formula	space group	system	method	result
tetragonal Ni9Pt2Fe	P4/mmm	(110) in-plane biaxial strain of +3%	EAM (force field)	energy relative to the unstrained cell 19.19 meV/atom; mean in-plane stress, positive in tension 8.657 GPa
příbramite (CuSbSe2)	-	-	PW91	volume 24.6 Å³ per atom